Computed values

crystal	space group	functional	result
CoFeY2Ge4	Amm2	r2SCAN meta-GGA	volume 18.0 Å³/atom
C20H18Cl4N8Pd2	P-1	r²SCAN+rVV10	hole mass (at 3° from [110]) 5.5 m_e; hole mass (at 4° from [101]) 38 m_e
Ga3In3ZnGe2	P-62m	r2SCAN meta-GGA	plasma frequency 6.63 eV; rms Fermi velocity 9.69 ×10⁵ m/s; resistivity times mean free path 11.7 ×10⁻¹⁶ Ω m²; lowest plasma frequency 6.56 eV; highest plasma frequency 6.76 eV; resistivity times mean free path along best axis 11.3 ×10⁻¹⁶ Ω m²
PtCoTi2	P2/m	r2SCAN meta-GGA	states at the Fermi level 0.60 per eV per atom
AuKAsS3	C2/m	r²SCAN+rVV10	formation energy -0.52 eV/atom
GaZn5Ca6	Cmmm	r2SCAN meta-GGA	plasma frequency 4.92 eV; rms Fermi velocity 6.18 ×10⁵ m/s; resistivity times mean free path 13.7 ×10⁻¹⁶ Ω m²; lowest plasma frequency 4.76 eV; highest plasma frequency 5.10 eV; resistivity times mean free path along best axis 12.5 ×10⁻¹⁶ Ω m²
UY3O7	Cmcm	r²SCAN+U shifted to the HSE06 gap	refractive index at long wavelengths 2.01; electronic permittivity 4.03; refractive index at 589 nm 2.05; birefringence at long wavelengths 0.076; birefringence at 589 nm 0.079; Abbe number 35
ZrLa2Cs2Se6	C2/m	r²SCAN+rVV10	hole mass (along b) 0.71 m_e; hole mass (along a) 0.94 m_e; hole mass (normal to the ab plane) 17 m_e
Al2CaSrSi2	P-3m1	r2SCAN meta-GGA	field gradient Vzz (Sr) 0.81 ×10²¹ V/m²; field gradient's asymmetry (Sr) 0.00; quadrupole coupling size (Sr) 5.94 MHz; highest NQR line (Sr) 0.990 MHz; field gradient Vzz (Ca) 0.52 ×10²¹ V/m²; field gradient's asymmetry (Ca) 0.00
Fe2MgBr8	C2/m	r²SCAN+U+rVV10	hole mass (along b) 2.1 m_e; hole mass (at 3° from the normal to the ab plane) 5.7 m_e; hole mass (at 3° from a) 19 m_e
SrZrV2O8	P-3m1	r2SCAN meta-GGA	energy above hull 18 meV/atom; cohesive energy 6.34 eV/atom; density 3.61 g/cm³
In3Au3CuPd2	P-62m	r2SCAN meta-GGA	nearest neighbours (Cu–Au) 2.63 Å; nearest neighbours (Pd–Au) 2.81 Å; nearest neighbours (Pd–In) 2.86 Å
Rh3FeLi2O8	R-3m	r²SCAN+U	resistivity times mean free path along worst axis 104 ×10⁻¹⁶ Ω m²; spin polarisation of current -100 %
Al4Ru5Sc	P4/mmm	r2SCAN meta-GGA	permittivity at 633 nm (ε1) -3.1; permittivity at 633 nm (ε2) 5.0
PbAgSr2Cl8	P-1	r²SCAN+rVV10	formation energy -1.92 eV/atom
Ga3AuBa2Ge4	P-4m2	r2SCAN meta-GGA	mean Bader basin volume (Ba) 25.7 Å³; mean Bader basin volume (Au) 25.2 Å³; mean Bader basin volume (Ga) 19.3 Å³; mean Bader basin volume (Ge) 23.3 Å³
Sc2Co2Ni15	R-3m	r2SCAN meta-GGA	mean Bader basin volume (Sc) 10.7 Å³; mean Bader basin volume (Co) 11.5 Å³; mean Bader basin volume (Ni) 12.0 Å³
BiCaS2F	P4/nmm	r²SCAN+rVV10	mean Bader charge (Ca) 1.64 e; mean Bader charge (Bi) 1.33 e; mean Bader charge (S) -1.06 e; mean Bader charge (F) -0.85 e
KH2C10O8S4	P-1	r2SCAN meta-GGA	field gradient Vzz (K) -0.85 ×10²¹ V/m²; field gradient's asymmetry (K) 0.46; quadrupole coupling size (K) 1.24 MHz; highest NQR line (K) 0.640 MHz; field gradient Vzz (H) 0.47 ×10²¹ V/m²; field gradient's asymmetry (H) 0.98
L12 Ag3Mg	-	r2SCAN meta-GGA	interband ε2 (0.5 eV) 11; interband ε2 (0.75 eV) 3.1; interband ε2 (1 eV) 1.5; interband ε2 (1.25 eV) 0.87; interband ε2 (1.5 eV) 0.60; interband ε2 (2 eV) 0.41
Sr3Ca12Y	P4/mmm	r2SCAN meta-GGA	states at the Fermi level per eV per atom of its element (Sr 4d) 1.10; states at the Fermi level per eV per atom of its element (Ca 3d) 0.64; states at the Fermi level per eV per atom of its element (Y 4d) 1.38
VInTe3	P2_1/m	r²SCAN+rVV10 shifted to the HSE06 gap	refractive index at long wavelengths 3.78; electronic permittivity 14.3; refractive index at 589 nm 3.78; birefringence at long wavelengths 0.336; birefringence at 589 nm 0.615; onset of direct absorption at 1 per μm 0.92 eV
BiY6Sb2As3	C2/m	r²SCAN+rVV10	plasma frequency 2.20 eV; rms Fermi velocity 6.58 ×10⁵ m/s; resistivity times mean free path 68.2 ×10⁻¹⁶ Ω m²; lowest plasma frequency 2.12 eV; highest plasma frequency 2.28 eV; resistivity times mean free path along best axis 63.1 ×10⁻¹⁶ Ω m²
Fe2CoSnC	Cmmm	r2SCAN meta-GGA	electrons per atom (filled shells, Fe 3d) 6.7; band centre from the Fermi level (filled shells, Fe 3d) -3.02 eV; electrons per atom (filled shells, Co 3d) 7.9; band centre from the Fermi level (filled shells, Co 3d) -1.82 eV; electrons per atom (filled shells, Sn 5s) 1.4; band centre from the Fermi level (filled shells, Sn 5s) -8.96 eV